DFT results

## Mo₅ReAsTe₇ in P1̄, triclinic
r2SCAN results
atomic volume: 25.8 Å3/atom

## Mg₃In₄Al₃SnSbN₁₂ in P1, triclinic
r2SCAN results
atomic volume: 13.3 Å3/atom

## Sc₂HgB₃ in P3̄m1, trigonal
r2SCAN results
atomic volume: 13.0 Å3/atom

## Ca₁₅CuO₁₆ in I4̄m2, tetragonal
r2SCAN0 results
atomic volume: 13.0 Å3/atom